Simulation summary

r2SCAN+rVV10 predicts that the etch step CHF3(g) → CHF2 (on 1 As) + F (on 1 In) (CHF3 breaking its C-F bond) on unpassivated InAs(110) surface (supercell cross-section 1.57 nm²) (remark: charges from the smooth valence density) has an atoms-in-molecules charge on the reacting indium atom in the transition structure of 0.97 e, an atoms-in-molecules charge on the reacting carbon atom in the transition structure of 1.54 e and an atoms-in-molecules charge on the reacting fluorine atom in the transition structure of -0.70 e.